a free-standing (-111) film of 6 cation layers cut from monoclinic (P21/c) ZrO2, bare, doped with 1 Ca for Zr and 1 O vacancy per 44 Å² cell, dopants in the second cation layer by r2SCAN+rVV10 (remark: not checked against measurements; includes a move of the O vacancy to the surface) → mean CN_eff(Ca) 6.8, average bond length d_avg at the Ca site 2.328 Å, mean Ca Bader charge 1.58 e, smallest separation between calcium and a vacant oxygen site 4.85 Å, average change in bond vectors far from the dopants 0.06 Å